Computed values

HSE06-D3//r2SCAN+rVV10 predicts that atomic Cl adsorbed on α-cristobalite SiO2(101) with 4.9 Cl per nm² (surface coverage 0.61 /nm²) (remark: not checked against measurements) has an adsorbate binding energy Eb (more negative = stronger binding) of -0.31 eV and an adsorption energy using one-half the total energy of free Cl2 as the zero of 1.01 eV.